Task: estimate the HSE06 result for a Cr atom occupying a Zn lattice site in zinc-blende ZnS [F$\bar{4}$3m, no. 216] (charge-state-specific ground-state geometry) (remark: not checked against measurements).
Answer: isotropic principal value of the elastic dipole (positive if it expands the crystal) (charge -1, Fermi level at the valence band top) 1.7 eV